First-principles data

| Compound | Method | Remark | Result |
|---|---|---|---|
| crystalline Hf3Nb/amorphous HfO2 interface, with 2 interfacial O atoms per nm² | r2SCAN | a learned potential made the glass | work function of the parted electrode 3.980 eV; unrelaxed work of separation 3.902 J/m² |
| BaTi on amorphous ZrO2 | r2SCAN | a learned potential made the glass | work function of the parted electrode 2.564 eV; unrelaxed work of separation 3.553 J/m² |
| crystalline Ru3Re/amorphous HfO2 interface, with 7 interfacial O atoms per nm² | r2SCAN | a learned potential made the glass | work function of the parted electrode 6.111 eV; unrelaxed work of separation 1.623 J/m² |
| Co3Ti on amorphous ZrO2 | r2SCAN | a learned potential made the glass | work function of the parted electrode 3.976 eV; unrelaxed work of separation 2.944 J/m² |
| Al3Pd on amorphous Al2O3 | r2SCAN | a learned potential made the glass | work function of the parted electrode 4.164 eV; unrelaxed work of separation 1.508 J/m² |
| crystalline V3Pb/amorphous Al2O3 interface, with 2 interfacial O atoms per nm² | r2SCAN | a learned potential made the glass | work function of the parted electrode 4.190 eV; unrelaxed work of separation 2.103 J/m² |
| Ir3Al on amorphous HfO2 | r2SCAN | a learned potential made the glass | work function of the parted electrode 4.565 eV; unrelaxed work of separation 2.614 J/m² |
| crystalline Hf3WN4/amorphous ZrO2 interface, with 4.5 interfacial O atoms per nm² | r2SCAN | a learned potential made the glass | work function of the parted electrode 5.650 eV |
| largely disordered AuBa/amorphous ZrO2 interface, with 7 interfacial O atoms per nm² | r2SCAN | a learned potential made the glass | work function of the parted electrode 2.797 eV |
| crystalline HfMoN2 on amorphous ZrO2 with 7 O/nm² between them | r2SCAN | a learned potential made the glass | work function of the parted electrode 5.593 eV |
| AgNi on amorphous Al2O3 | r2SCAN | a learned potential made the glass | work function of the parted electrode 4.182 eV; unrelaxed work of separation 0.601 J/m² |
| Ta3W/amorphous Al2O3 interface | r2SCAN | a learned potential made the glass | work function of the parted electrode 3.931 eV; unrelaxed work of separation 2.867 J/m² |